- a rearranged form of bare C54-TiSi2(001), after adsorbing 11.5 O per nm², 1.57 nm² cell: r2SCAN+rVV10 (remark: a rebuilt layer, which a real surface needn't reach; from a provisional projection; r2SCAN+rVV10's magnetism here may be an artefact) ICOHP before modification, averaged over the intact back bonds between Si and lifted surface Ti bound to 4 added O -1.80 eV, average ICOHP of the intact Ti–Si back bonds after modification for a lifted surface Ti atom bonded to 4 added O -1.61 eV
- initially unpassivated silicon (111), 2×2 adatom model with rest atoms, after adsorbing 7.8 iodine atoms per nm², 1.53 nm^2 surface supercell: r2SCAN+rVV10 (remark: a rebuilt layer, which a real surface needn't reach; from a provisional projection) initial mean ICOHP of intact Si–Si backbonds, surface Si later bonded to 1 added I -5.07 eV, post-modification mean ICOHP of surviving Si-Si back bonds at surface Si bonded to 1 added I -5.42 eV